{"formula": "Zr₃C₂", "sg": "R3̄c, rhombohedral", "case": "neutral missing zirconium atom (V_{Zr}), supercell of 30 atoms", "xc": "DFT (r2SCAN)", "DOS within ~0.4 eV of EF [states/eV per atom]": 0.565}
{"formula": "YIn₂N₃", "sg": "Immm, orthorhombic", "case": "(010) slab, 4.8 Å thin film", "xc": "PBE0@PBE", "EA [eV]": 2.94}
{"formula": "Ga5AlN6", "sg": "P31m", "case": "(10-10) surface, 14.4 Å film", "xc": "DFT (r2SCAN)", "remark": "doubtful: it includes the strain energy of another functional's geometry", "surface energy [J m⁻²]": 1.91}
{"formula": "beta-SiC", "case": "(110) slab, 10.8 Å layer with hydrogen surface passivation", "xc": "DFT-PBEsol", "EA [eV]": 3.37}